{"formula": "an adlayer of OH on Al/Ni-terminated NiAl(110)", "case": "0.94 nm² cell", "xc": "rev-vdW-DF2", "remark": "not checked against measurements; lies above a mixture of thinner and denser layers in rev-vdW-DF2", "adlayer formation energy per adsorbate at 4.3/nm², with gaseous H2O and H2 as reference states [eV]": -0.85, "adlayer formation energy per adsorbate at 6.4/nm², with gaseous H2O and H2 as reference states [eV]": -0.84, "adlayer formation energy per adsorbate at 8.5/nm², with gaseous H2O and H2 as reference states [eV]": -0.86}
{"formula": "gas-phase dissociative ionization e⁻ + SiH3Me → SiH3⁺ + CH3 + 2 e⁻", "xc": "B2GP-PLYP-D3(BJ)//ωB97X-D3(BJ)", "remark": "not checked against measurements", "thermochemical threshold Eth(0 K) [eV]": 11.69}